Computed values

SCAN predicts that TaPt2Ni (I-4m2) has a density of states within about 0.2 eV of the Fermi energy of 0.378 states/eV per atom and a mean magnitude of the group velocity on the Fermi surface of 4.853 10⁵ m/s. MACE-MPA-0 (machine-learned potential) gives Nb3WFe2 intermetallic (P4/mmm, #123) a K_0 of 210 GPa.